[PET-OMat-S (machine-learned potential)] Ag2Zn (I4/mmm), Li substituting for Zn, 1 in 9: substitutional energy = -0.53 eV
[PET-MAD-S 1.6 (machine-learned potential)] ordered SnS0.2Se1.8 (P3m1), antimony atom occupying a selenium lattice site (SbSe) (site 8 of 9), 1 out of 27 (remark: doubtful: it includes the strain energy of another functional's geometry): substitutional energy = 2.15 eV